| formula | symmetry | case | theory | isotropic hyperfine interaction with the oxygen-17 nucleus [MHz] | ¹⁷O anisotropic hfi parameter (A∥ − a)/2 [MHz] | oxygen-17 quadrupole coupling constant (QCC) [MHz] | ∫(ρ↑ − ρ↓) dV over the atom's Voronoi cell [electrons] |
|---|---|---|---|---|---|---|---|
| monoclinic HfO$_2$ | P2$_1$/c | Os replacing Hf, charge +3, spin 1/2, about C1 symmetry, nucleus: O with 1 Os at 1.96 Å and 2 Hf at 2.14 to 2.16 Å, 1.96 Å from the atom with the most spin | DD-PBE0 on HSE06 geometries | -1.39 | -6.07 | -6.98 | 0.022 |